Simulation summary

TiAl(101)/Hf-terminated SrHfO3(101) stack / r²SCAN+rVV10 (remark: this method failed a lab check: a work of adhesion's change between two substrates) / work of interfacial separation per unit area: 1.63 J m⁻² / work of adhesion (lesser of the work of separation and twice the metal surface energy): 1.63 J m⁻² / θ_c: 102 deg
Fd-3m Si(100)/R-3m KHoS2(10-11) heterointerface / r²SCAN+rVV10 with HSE06 band edges (remark: 4f levels left out) / valence-band edge of the film above that of the substrate: 1.91 eV / conduction-band edge of the film above that of the substrate: -0.152 eV
R-3m Pt2Te3(0001) on Pbcn Mo2C(101) / r²SCAN+rVV10 / interface separation energy: 1.90 J m⁻² / shortest distance across the interface: 2.70 Å / ΔΦ (film relative to the substrate): 0.667 eV
I4_1/amd MoB(001)/F-43m InSb(110) Schottky contact / r²SCAN+rVV10 with HSE06 band edges (remark: this method failed a lab check: a barrier's change between two metals on one substrate) / Schottky barrier to the conduction band: -0.472 eV / Schottky barrier to the valence band: 0.561 eV
film of Fm-3m Pt(110) on Pcca BiGaO3(001), lattice match 2 / r²SCAN+rVV10 (remark: this method failed a lab check: work of separation) / interface separation energy: 1.34 J m⁻²
film of Fd-3m YIr2(100) on Pnma Sb2S3(100) / r²SCAN+rVV10 / shortest distance across the interface: 2.42 Å / potential step due to the interface dipole: -1.72 eV
Al0.375In0.625P/In0.3125Ga0.6875As0.9375P0.0625 heterojunction, coherently strained to (001)-oriented Al0.375In0.625P / HSE06 + spin-orbit coupling / valence-band edge of the first layer above that of the second layer: -0.687 eV / theoretical band gap E_g of the second layer: 0.899 eV
film of Fm-3m Pt(100) on Pnma NiSi(001), lattice match 4 / r²SCAN+rVV10 / interface separation energy: 4.90 J m⁻² / shortest distance across the interface: 2.27 Å / ΔΦ (film relative to the substrate): 1.22 eV
film of P3_121 BaZnO2(10-10) on P4_2/mnm TiO2(110) / r²SCAN+rVV10 / interface separation energy: 1.94 J m⁻² / shortest distance across the interface: 1.75 Å / potential step due to the interface dipole: -1.83 eV
film of Pm-3m Ti3AlN(100) on Pm-3m Ti3AlC(100) / r²SCAN+rVV10 / interface separation energy: 4.71 J m⁻² / shortest distance across the interface: 2.07 Å / ΔΦ (film relative to the substrate): -0.541 eV
Pca21 PtGeSe(100) on P4mm PbTiO3(210), fit 2 / r²SCAN+rVV10 / shortest distance across the interface: 1.82 Å / potential step due to the interface dipole: 0.748 eV
F-43m BeTe(110) on I-42d CuInS2(110) / r²SCAN+rVV10 / interface separation energy: 1.33 J m⁻² / shortest distance across the interface: 2.07 Å / potential step due to the interface dipole: -0.0120 eV